PdCoMn in P3m1, #156 / DFT-PBEsol / total magnetic moment per atom 1.7 μB/atom
ZrSiC₂ in P3m1, #156, -1.6% isotropic strain within the (0001) plane / DFT-PBEsol (remark: doubtful) / ⟨ε_∞⟩ 16.24 / directionally averaged long-wavelength refractive index 4.029